Simulation summary

When gaseous Mg(iPr)2 (name: diisopropylmagnesium) is calculated with ωB97M-V without VV10//ωB97X-D3(BJ) (remark: not checked against measurements), the mean static electronic polarizability is 16.2 Å³. When gaseous MoCl5(thf) (name: pentachloro(tetrahydrofuran)molybdenum) is calculated with ωB97M-V without VV10//ωB97X-D3(BJ) (remark: not checked against measurements), the mean static electronic polarizability is 26.2 Å³.